Compound; System; Method; Remark; Segregation energy at the most favourable site relative to the corresponding bulk MoSi2 site, negative if bound [eV]
Sn_Si at the (112)[1-10] STGB in C11b MoSi2; solute concentration per unit boundary area: 1.22 nm⁻²; r2SCAN meta-GGA; not checked against measurements; -0.81